HSE06 gives substitutional Hf on the Si site near the interface of orthorhombic Hf$_{0.5}$Zr$_{0.5}$O$_{2}$(100) on amorphous SiO$_{2}$ (2.1 Å into the amorphous SiO2 from interface 2, at a site bonded to 4 O) (remark: one site in one model; includes a wider rearrangement of the stack; involves a charge at which the stack's own anions bond to each other; not converged with the cell's size; its depth differs with its charge; this method missed its lab check) a defect effective U parameter centered on charge state +3 of -0.42 eV, a defect effective U parameter centered on charge state +2 of 0.59 eV and a defect effective U parameter centered on charge state +1 of -0.17 eV.

r2SCAN+rVV10 gives the band of the antisymmetric C-H stretch of CH3 bonded to Si (the lower in wavenumber of 2 such; 4 modes per cell) at the reacting site after the step SiMe3(NMe2) → SiMe3* + NMe2* on clean Al(111) (1.1 nm² cell) (remark: such values missed their lab check in r2SCAN+rVV10; the product may have lower forms) a mean harmonic wavenumber weighted by IR intensity of 3071 1/cm, a band position with Morse anharmonic correction of 2943 1/cm and a harmonic frequency of the deuterated isotopologue (D replacing H) of 2271 1/cm.